First-principles data

[PBEsol] GaIn2P2Sb (Imm2, orthorhombic), (010) facet, 12.5 Å thick layer: conduction band minimum below the vacuum level = 3.90 eV